MoS2, freestanding sheet, -1.2% biaxial strain in its plane; r²SCAN (remark: without LO-TO splitting); highest optical phonon frequency at Γ: 475 1/cm